{"compound": "stannite-type Cu2HgSiTe4", "system": "Sb at the Hg position, 1 in 4", "method": "DFT-PBEsol", "remark": "doubtful", "net μ_spin per cell [μB]": 0.382, "maximum spin magnetic moment on a single atom [μB]": 0.086}
{"compound": "Al4 Ga1 In1 N6", "space_group": "P3m1", "system": "Ti at the Al position (site 3 of 4), 1 in 16", "method": "DFT (LDA)", "remark": "doubtful: the moment doesn't fit the electron count, so bands are partly filled on this k-mesh", "net μ_spin per cell [μB]": 0.762, "maximum spin magnetic moment on a single atom [μB]": 0.489}